Compound; Symmetry; System; Method; Remark; Result
Ta3Al; -; (010) film, about 10 Å thick (on the ordered crystal's own axes), with In for the outermost Al; DFT (PBEsol); -; "avg. NN distance rNN 2.756 Å; z_max − z_min of the atomic positions 8.309 Å; nearest-neighbour distance from a substitution site to the rest of the slab 2.884 Å"
Ca2Cu3Zn; P63/mmc, No. 194; -; WC; -; mean density of states in a window of roughly ±0.4 eV centred on EF 0.545 states/eV per atom
Hg3ZnSe2Te2; Pm, No. 6; As at the Te position (As_Te) (next to 4 Hg), on 1 of 8 sublattice sites; PET-MAD-S 1.6 (machine-learned potential); -; substitution energy 0.7 eV
In2GaAl3N6; Pm, No. 6; Si at the N position (Si_N) (site 2 of 6), doped with 4.17% silicon; DFT (PBEsol); doubtful; calculated widest gap in the density of states around EF 0.256 eV
AgCu; R-3m, No. 166; (11-20) slab, film 5.5 angstroms in thickness; vdW-DF-cx; -; calculated Eg 0.0 eV
ZnTe; P6422; Nb substituting for Zn, 1 in 12; DFT (r2SCAN); -; "M_tot per cell 3 Bohr magnetons; maximum local spin moment 2.090 Bohr magnetons"
In2AlP3; C2, No. 5; Ru at the In position (Ru_In) (site 2 of 3), on 1 of 16 sublattice sites; DFT (LDA); doubtful; "M_tot per cell 0.499 Bohr magnetons; maximum local spin moment 0.242 Bohr magnetons"
Ca5LaN4; C2/m, No. 12; (100) slab, film 7.6 angstroms in thickness; v2-sregTM; -; mean density of states in a window of roughly ±0.2 eV centred on EF 0.522 states/eV per atom
SrClBr; Pm, No. 6; neutral Br vacancy defect (Vac_Br) (3-fold site), 24-atom supercell; DFT (r2SCAN); -; "M_tot per cell 0.999 Bohr magnetons; maximum local spin moment 0.043 Bohr magnetons"
PbGeSi2C2Sn2; C2, No. 5; -; DFT (r2SCAN); -; "lattice parameter a 7.742 Å; length of lattice vector b 10.57 Å; c-axis lattice parameter 5.303 Å; density 6.379 g cm⁻³; avg. NN distance rNN 2.169 Å; average distance from Ge to its 4 nearest neighbors 2.564 Å"
TaNb4Mn5; P4/mmm, No. 123; (101) slab, film 8.9 angstroms in thickness; hybrid DFT (HSE06); -; calculated Eg 0.0 eV
K2BaTa3O9; P-3m1, No. 164; -; rMS-RPBEl; -; mean density of states in a window of roughly ±0.4 eV centred on EF 0.146 states/eV per atom
NaLiPb2S3; Cm, No. 8; -; DFT (PBEsol); -; electron effective mass m* 0.40 m_0
Fe4IrAl5; P4/mmm, No. 123; (110) slab, film 4.1 angstroms in thickness; DFT (PBEsol); -; "avg. NN distance rNN 2.499 Å; slab thickness between the outermost nuclei 2.905 Å; min. internuclear distance 2.466 Å"
Pd2AuGa2; P4/mbm, No. 127; (100) slab, film 7.1 angstroms in thickness; hybrid DFT (HSE06); doubtful: it includes the strain energy of another functional's geometry; surface energy 1.4 J/m²
Li2PbMnCl6; R-3; -; DFT (r2SCAN); -; compression modulus 30 GPa
V4FeGe3; I4/mcm; (101) surface, 8.5 Å film; DFT (r2SCAN); doubtful; magnetization M 0.4 μB/atom
LiMnF4; P21/c, No. 14; -; hybrid DFT (HSE06); -; calculated Eg 4.0 eV
In2Ga2P3As; Cm, No. 8; Si at the In position (Si_In) (next to 1 As and 3 P), doped with 12.5% silicon; DFT (r2SCAN); -; "lattice parameter a 14.95 Å; length of lattice vector b 4.018 Å; c-axis lattice parameter 7.009 Å; average distance from the impurity site to the 4 nearest atoms 2.323 Å; change in cell volume per atom -1.589 %"
SrAlInGe2O8; P3, No. 143; -; MACE-MPA-0 (machine-learned potential); -; ΔHf -2.3 eV/atom
AuCu7; Fm-3m, No. 225; neutral Au vacancy defect (Vac_Au), 32-atom supercell; DFT (PBEsol); -; mean density of states in a window of roughly ±0.4 eV centred on EF 0.316 states/eV per atom
Ti5In2Bi; I4/mmm, No. 139; (100) slab, film 4.2 angstroms in thickness; r2SCAN+rVV10; -; mean density of states in a window of roughly ±0.2 eV centred on EF 1.010 states/eV per atom
Hf4SiN3; P63/mmc, No. 194; neutral He interstitial (He_i), 64-atom supercell; DFT (PBEsol); -; mean density of states in a window of roughly ±0.4 eV centred on EF 0.350 states/eV per atom
Y2Pt4Ga3Si; C222; In substituting for Ga (4-fold site), 1 in 9; DFT (PBEsol); doubtful: it relaxed to a cell whose proportions differ from the given one's by over 8%; mean density of states in a window of roughly ±0.4 eV centred on EF 0.439 states/eV per atom